Computed values

In2Al4P5As (P3m1) / mTASK / harmonic average of the effective mass of holes over crystal directions 0.366 m₀
La4O4TeS (Cmmm) / HSE06 / E_f -3.20 eV per atom
Sr2PtO4 (Cmmm) / HSE06 / E_f -1.90 eV per atom
Cu2NiPbO4 (P2/m), fixed Cu2NiSnO4 cell / PBEsol (remark: without LO-TO splitting) / maximum zone-center phonon frequency (no LO-TO splitting) 712 cm^-1